Computed values

thermal ALD of Ir on Ir(111) using sequential pulses of (MeCp)Ir(CHD), NH₃ and H₂ (doses: 10 Pa for 2 s then 100 Pa for 10 s then 100 Pa for 10 s, with 5 s purges, chd: 1,3-cyclohexadiene) was studied in a mean-field microkinetic model on optB88-vdW//rev-vdW-DF2 (worse than guessing on published processes) (remark: this model missed its lab check; the model has no sink for the precursor's carbon, so any that stays limits growth; no sign that the precursor is stable), where its highest temperature of the ALD window (scanned from 50 to 400 °C) equals 400 °C.

Within r2SCAN+rVV10, wurtzite-type AlN with scandium substituted on 8.33% of the cation sites (stress-free, one quasi-random Al44Sc4N48 cell) is found to have an effective coordination number of Al of 4.0, a mean bond length of Al of 1.894 Å, an effective coordination number of Sc of 4.0, a mean bond length of Sc of 2.055 Å, an effective coordination number of N of 3.9 and a mean bond length of N of 1.902 Å.

a single gas-phase pair of neutral Cr and Pd atoms (lowest electronic state found, relative to the separate atoms) was studied in scalar-relativistic MP2 (remark: not checked against measurements; less sure, as one determinant describes the pair poorly), where its interaction energy (1.5 Å apart) equals 9.156 eV, its interaction energy (1.6 Å apart) equals 5.654 eV and its interaction energy (1.8 Å apart) equals 1.355 eV.

An O atom (bonded to 1 Ga and 2 Zn; 2.69 Å from the defect) at an O vacancy holding two H (charge 0; as two H on metals; the missing O was bonded to 1 In and 3 Zn; nearest metals Zn at 1.9 Å, Zn at 2.1 Å, Zn at 2.3 Å, In at 2.6 Å and Zn at 3.1 Å) in amorphous multicomponent oxide with In, Ga and Zn cations in a mole ratio of 1:1:4 was studied in HSE06 on r2SCAN geometries (remark: such values missed their lab check; a learned potential made the glass), where its quadrupole coupling C_Q of ¹⁷O equals 5.36 MHz.

Within r2SCAN ΔSCF on r2SCAN+rVV10 geometries, a C atom (in C2H5; bonded to 3 H and C) of reacted GaEt3 (split into C4H10Ga (on O) and C2H5 (on Mo)) on (110) surface of molybdenum with a 2×1 superstructure of oxygen in threefold hollows at half-monolayer coverage (coverage 0.89 per nm²) (remark: its lab check passed, but had no case like this; other products may be lower) is found to have a core-level C 1s binding energy (from the Fermi level, calibrated to one measured line) of 284.25 eV.

Within PBEsol on r2SCAN+rVV10 geometries, an m-ZrO₂ (100) slab in vacuum (P21/c, 6 cation layers) (at -3% biaxial strain, bare) (remark: not checked against measurements) is found to have a surface energy (mean of both faces, relative to the equally strained crystal) of 1.69 J/m2, an energy relative to the bulk monoclinic (P21/c) phase without strain of 522.1 meV per cation, an energy of the equally strained crystal that it was cut from relative to the bulk monoclinic (P21/c) phase without strain of 62.9 meV per cation and a magnitude of the difference between its faces' vacuum levels of 0.00 eV.

An S atom (in OS; bonded to O, and to 3 Rh of the surface) of reacted SOCl2 (split into OS (on Rh) and 2 × Cl (on Rh)) on clean Rh(111) (coverage 1.01 per nm²) was studied in RPBE ΔSCF on r2SCAN+rVV10 geometries (remark: not checked against measurements; other products may be lower), where its core-level S 2p3/2 binding-energy shift (relative to S bonded to O and 2 Cl in gaseous SOCl2, after adding the adsorbate-free surface's work function) equals -5.19 eV.

Within r2SCAN+rVV10, the reaction O-H* + SiH2(NEt2)2 → O-SiH(NEt2)2* + H2 (first ligand exchange) on OH-terminated amorphous SiO₂ (4.1 OH nm⁻²) (1.45 nm² cell) (remark: one patch of a glass that a learned potential made) is found to have a H-H distance at the transition state (a bond that the reaction forms) of 1.07 Å, a Si-O distance at the transition state (a bond that the reaction forms) of 1.94 Å, a O-H distance at the transition state (a bond that the reaction breaks) of 1.16 Å, a Si-H distance at the transition state (a bond that the reaction breaks) of 1.68 Å and a lower bound on the transition state's imaginary frequency of 1081 cm-1.

Within scalar-relativistic ωB97M-V, a single gas-phase pair of neutral V and Os atoms (lowest electronic state found, head-on collision, by centre-of-mass energy) (remark: not checked against measurements; lacks spin-orbit coupling, which matters here) is found to have a distance of closest approach (at 1 eV) of 1.583 Å, a distance of closest approach (at 3 eV) of 1.526 Å, a distance of closest approach (at 10 eV) of 1.407 Å, a distance of closest approach (at 30 eV) of 1.251 Å and a distance of closest approach (at 100 eV) of 1.043 Å.

Within LAK on r2SCAN geometries, an In atom (with a share of the trapped electrons; neighbours O at 2.07, 2.10 and 2.11 Å; nearest metal In at 2.86 Å; 4.0 Å from the defect) at an O vacancy holding one H (charge -1; as H on metal; the missing O was bonded to 1 In and 2 Ga; nearest metals Ga at 1.9 Å, In at 2.0 Å, Ga at 2.7 Å, Zn at 3.1 Å and Zn at 3.3 Å) in amorphous In-Ga-Zn oxide (In:Ga:Zn = 2:1:1) (remark: such values missed their lab check, which had only other elements; a learned potential made the glass; it may ionize in a larger cell; metals trap two of the electrons, and in HSE06 such forms are almost never as stable as charge +1) is found to have a quadrupole coupling C_Q of ¹¹⁵In of 215 MHz and a field-gradient asymmetry η of 0.60.

O vacancy with 2 added H atoms near the amorphous Al₂O₃/amorphous InGa₃Zn₂O₈ interface (2.6 Å into the amorphous InGa3Zn2O8 from interface 1) was studied in DFT-r2SCAN (remark: one site in one model; includes a wider rearrangement of the stack; a lower structure may be missing; the passivant doesn't stay bonded at the defect; an unsure charge correction; its depth differs with its charge; not checked against measurements), where its binding energy (positive if bound) relative to 2 separate atoms of interstitial H 5.5 Å into the amorphous InGa3Zn2O8 (Fermi level at the VBM of amorphous InGa3Zn2O8) equals -0.61 eV and its binding energy (positive if bound) relative to 2 separate atoms of interstitial H 5.5 Å into the amorphous InGa3Zn2O8 (Fermi level at mid-gap of amorphous InGa3Zn2O8) equals -0.61 eV.

Within r2SCAN+rVV10, the reaction Cl* + H* → HCl(g) (recombinative desorption) at two neighbouring rebonded atoms at a step's foot (Si-Cl and Si-H) on otherwise Cl-covered Si(001)-(2×1) with SB steps (rebonded) (4.73 nm² cell) is found to have a zero-point correction to the reaction energy (to the separated products) of -0.08 eV.

Within DFT-HSE06, RhIn₃ in P4₂/mnm (r2SCAN structure) is found to have a ballistic conductance per area (across the (001) plane) of 0.205 ×10¹⁵ S/m², a ballistic conductance per area (across the (100) plane) of 0.170 ×10¹⁵ S/m², a ballistic conductance per area (across the (110) plane) of 0.160 ×10¹⁵ S/m², a ballistic conductance per area (across the (101) plane) of 0.181 ×10¹⁵ S/m² and a ballistic conductance per area (across the (111) plane) of 0.177 ×10¹⁵ S/m².

An In atom (with a share of the trapped electrons; neighbours O at 2.10, 2.17 and 2.28 Å; nearest metal Ga at 2.66 Å; 1.72 Å from the defect) at an O vacancy holding one H (charge -1; as H on metal; the missing O was bonded to 1 In, 2 Ga and 1 Zn; nearest metals Ga at 1.3 Å, In at 1.7 Å, Zn at 2.7 Å, Ga at 3.1 Å and Zn at 3.3 Å) in amorphous In-Ga-Zn oxide (In:Ga:Zn = 2:1:3) was studied in r2SCAN ΔSCF (remark: not checked against measurements; a learned potential made the glass; metals trap two of the electrons, and in HSE06 such forms are almost never as stable as charge +1; without the cell's charged background, about 0.2 eV higher per unit of positive charge), where its core-level In 3d binding-energy shift (relative to its element's mean in the defect-free film) equals -0.10 eV.

Within rev-vdW-DF2, OCHNCHCO on Cu(111) is found to have a shortest bond from adsorbate O to surface Cu of 2.01 Å, a shortest bond from adsorbate C to surface Cu of 2.04 Å, a shortest bond from adsorbate N to surface Cu of 1.98 Å, a longest O-C bond length within the adsorbate of 1.30 Å, a C-C bond length within the adsorbate of 1.40 Å and a C-H bond length within the adsorbate of 1.10 Å.

Ge2H6 adsorbed on bare Ge(100), with buckled dimers (p(2×2)) (1.28 nm² cell, gas at 10 Pa) was studied in transition-state theory on r2SCAN+rVV10, where its log10 of the equilibrium fractional coverage by the intact molecule, ignoring reactions (250 °C) equals -6.6.

the reaction cyclo[C(CC)CCCHCHCH]* → cyclo[C(C)CCCHCHCH]* + C* on Ru(10-15) was studied in harmonic transition-state theory on optB88-vdW//rev-vdW-DF2 (remark: the same calculation in rev-vdW-DF2 missed its lab check on barriers), where its log10 of the forward rate constant in s⁻¹ (200 °C) equals -2.3, its log10 of the forward rate constant in s⁻¹ (300 °C) equals 0.4, its log10 of the forward rate constant in s⁻¹ (400 °C) equals 2.3 and its log10 of the backward rate constant in s⁻¹ (300 °C, per site at unit coverages) equals 0.0.

the gas-phase reaction ScCl2 → ScCl + Cl was studied in PBE0-D3(BJ), where its Sc-Cl distance to the leaving ligand in the reactant equals 2.284 Å, its total Wiberg-Mayer bond order to the leaving ligand equals 0.89, its relaxed force constant of the bond that breaks equals 189 N/m, its Bader charge on the leaving ligand in the reactant equals -0.73 e and its electronic dissociation energy to unrelaxed fragments equals 501 kJ/mol.

One H2O molecule in vitreous Al₂O₃ was studied in transition-state theory on rev-vdW-DF2 on r2SCAN+rVV10 geometries (remark: not checked against measurements; a learned potential made the glass; for the intact gas, which may also react with the glass; may be too low, as a cell with no path isn't counted; uncertain by an order of magnitude or more; a real film may be far more permeable; in some cells the gas reacts beyond the saddle, or a lower path may be missing), where its log10 of the permeability in mol/(m s Pa) (dilute gas, 200 °C, median from one cell) equals -41.6 and its log10 of the permeability in mol/(m s Pa) (dilute gas, 400 °C, median from one cell) equals -34.0.

Within DFT-r2SCAN, Si on Al's site in zinc-blende AlP in F-43m (charge +1) is found to have a distance from Si to P (the 4 nearest P) of 2.29 Å and a stretching force constant between Si and P (the 4 nearest P) of 7.0 eV/Å².

neutral aqueous hydrolysis of YCl₂(H₂O)–OY(OH)₂(H₂O) (a cluster mimicking Y₂O₃) at the Y–O bond (3 further explicit waters, in pure water, hydrolysis) was studied in B3LYP-D4/C-PCM (remark: this method missed its lab check; the metal has fewer neighbors than in many solids, so may react far more easily than its film; the metal may hold too few waters; ωB97M-V's barriers on metals are below measured ones; forms with a further bridge, which can be much lower, were left out), where its Gibbs energy rise at 25 °C (between the two points that set ωB97M-V's barrier) equals 40.6 kJ/mol.

N on O's site in amorphous InGaZnO4 of low density (4.75 g/cm³) (mean over sites) was studied in DFT-r2SCAN (remark: a learned potential made the glass; not checked against measurements, and a related check on crystals missed), where its transition level above valence band (+1/-1) equals 0.70 eV.

A Zn atom (bonded to 4 O; 2.93 Å from the defect) at an O vacancy (charge +2; the missing O was bonded to 1 In, 1 Ga and 2 Zn; nearest metals Zn at 2.4 Å, In at 2.5 Å, Zn at 2.7 Å, Zn at 2.9 Å and Ga at 3.0 Å) in amorphous In-Ga-Zn oxide (In:Ga:Zn = 1:1:2) was studied in HSE06 on r2SCAN geometries (remark: such values missed their lab check; a learned potential made the glass; includes a lasting rearrangement of the glass), where its quadrupole coupling C_Q of ⁶⁷Zn equals 21.0 MHz.

One impact of a neutral 25 eV Ar atom on chlorinated monoclinic HfO2(-111), with 2.3 terminal Cl and 6.9 bridging Cl per nm² (incident along the normal, aimed at a point 0.1 Å from the highest atom, which is Cl, on a line that passes 0.07 Å from Cl 2.1 Å above the top and 0.70 Å from Hf 0.2 Å below the top, slab at 0 K, depths below the host's highest atom, negative above it) was studied in r2SCAN molecular dynamics (remark: one trajectory, not a mean), where its kinetic energy of the projectile (at 1.2 fs) equals 25.01 eV, its kinetic energy of the projectile (at 7.1 fs) equals 24.90 eV, its kinetic energy of the projectile (at 13.1 fs) equals 23.71 eV, its kinetic energy of the projectile (at 19.4 fs) equals 16.45 eV, its kinetic energy of the projectile (at 24.4 fs) equals 6.51 eV and its kinetic energy of the projectile (at 39.8 fs) equals 0.21 eV.

a single gas-phase pair of neutral S and Ca atoms (lowest electronic state found, relative to the separate atoms) was studied in scalar-relativistic PBE0 (remark: not checked against measurements), where its interaction energy (0.45 Å apart) equals 995.1 eV, its interaction energy (0.5 Å apart) equals 748.4 eV, its interaction energy (0.6 Å apart) equals 456.5 eV, its interaction energy (0.7 Å apart) equals 299.8 eV, its interaction energy (0.8 Å apart) equals 198.3 eV and its interaction energy (0.9 Å apart) equals 127.1 eV.

an unsupported (100) slab of rutile SnO₂ (space group P42/mnm) containing 6 cation layers (2×1 cell, with 2 NH3 taken up on each face per 30 Å² cell) was studied in r2SCAN+rVV10 (remark: not checked against measurements), where its mean bond length in cation layer 1 (counted from the surface, mean of both faces) equals 2.088 Å, its mean bond length in cation layer 2 (counted from the surface, mean of both faces) equals 2.061 Å and its mean bond length in cation layer 3 (counted from the surface, mean of both faces) equals 2.061 Å.

AlF/W(110) (1.14 nm² cell) was studied in rev-vdW-DF2 (remark: not checked against measurements), where its mean adsorption energy per adsorbate (negative if bound) (14.1 per nm²) equals -2.87 eV.

the dissociation of aqueous [IrCl(H₂O)₅]²⁺ into [IrCl(OH)(H₂O)₄]⁺ and H⁺ was studied in r2SCAN-D4/SMD//B3LYP-D4 with no outer waters and a literature proton hydration energy (remark: the same calculation in ωB97M-V/SMD missed its lab check; the method's mean absolute error on like measurements is 4.0 log units; a structure keeps a stray imaginary mode), where its pKa at 25 °C equals -0.3.

the aqueous conversion of [In(C2H6O7P2)(OH)(H2O)3] (octahedral, singlet, ligand bound by 2 phosphoryl O, protonated at alcohol O and phosphoryl O ×2) to [In(C2H5O7P2)(H2O)4] (pentagonal bipyramidal, singlet, ligand bound by 3 phosphoryl O, protonated at alcohol O and phosphoryl O) (balanced by liquid water; ligand, in any protonation state: 1-hydroxyethane-1,1-diphosphonate) was studied in LC-ωPBE-D3(BJ)/SMD//B3LYP-D4 with no outer waters (remark: not checked against measurements), where its standard Gibbs energy change at 25 °C equals 22.8 kJ/mol.

the gas-phase dissociative ionization e⁻ + C3H8 → nPr + H⁺ + 2 e⁻ (parent molecule: propane) was studied in ωB97M-V//ωB97X-D3(BJ), where its thermochemical threshold energy at 0 K equals 17.74 eV.

Within DFT-r2SCAN, one added water molecule (whole or as two hydroxyls) in amorphous In-Ga oxide (In:Ga = 1:5) (at a site beside a void where it rests at charge 0 as two hydroxyls, with O bonded to Ga at 1.88 Å, Ga at 1.90 Å, and O bonded to Ga at 1.96 Å, Ga at 2.10 Å) (remark: a learned potential made the glass; not checked against measurements, and a related check on crystals missed; one site in one model) is found to have an energy as two hydroxyls less that as the whole molecule of -0.41 eV.

Within DFT-r2SCAN, HfCo₂Si₂ in I4/mmm (r2SCAN structure) is found to have a ballistic conductance per area (across the (001) plane) of 0.749 ×10¹⁵ S/m², a ballistic conductance per area (across the (100) plane) of 0.500 ×10¹⁵ S/m², a ballistic conductance per area (across the (110) plane) of 0.479 ×10¹⁵ S/m², a ballistic conductance per area (across the (101) plane) of 0.534 ×10¹⁵ S/m² and a ballistic conductance per area (across the (111) plane) of 0.509 ×10¹⁵ S/m².